First-principles data

compound  space group  method  net magnetic moment μ [μ_B/atom]
La₆CSb₂  #225  r²SCAN+rVV10  0.00
CaLa₂C  #164  DFT (r2SCAN)  0.00